DFT results

AuCu2Li (I-4m2) / r2SCAN+SOC / electronic DOS in a window of about ±0.2 eV centered on the Fermi energy 0.250 states/eV per atom / ⟨v$_F$⟩ 9.916 10⁵ m/s
Sr$_4$AuCd$_3$ (Pmm2, orthorhombic) / r²SCAN / electronic DOS in a window of about ±0.2 eV centered on the Fermi energy 0.795 states/eV per atom
HfMo$_5$ (Cmmm, orthorhombic) / r2SCAN+rVV10 / electronic DOS in a window of about ±0.2 eV centered on the Fermi energy 0.446 states/eV per atom
Pd$_5$PbP (P4/mmm, tetragonal) / HSE / electronic DOS in a window of about ±0.2 eV centered on the Fermi energy 0.299 states/eV per atom
AsS$_2$ (R$\bar{3}$m, rhombohedral) / OFR2 / electronic DOS in a window of about ±0.2 eV centered on the Fermi energy 0.549 states/eV per atom
Hf$_2$TaS$_2$Se$_4$ (P3m1, trigonal), +1.6% [0001] uniaxial strain / LAK / electronic DOS in a window of about ±0.2 eV centered on the Fermi energy 0.290 states/eV per atom
MnB$_4$ (manganese tetraboride) (Pnnm, orthorhombic), biaxially strained by +1% in the (100) plane / r²SCAN / electronic DOS in a window of about ±0.2 eV centered on the Fermi energy 0.113 states/eV per atom / near-E$_F$ spin polarization 0.03 % / highest spin moment of any atom 0.765 Bohr magnetons
FeCoSn$_4$ (I422, tetragonal) / GGA-PBEsol / electronic DOS in a window of about ±0.2 eV centered on the Fermi energy 0.743 states/eV per atom / near-E$_F$ spin polarization -35.48 % / highest spin moment of any atom 1.194 Bohr magnetons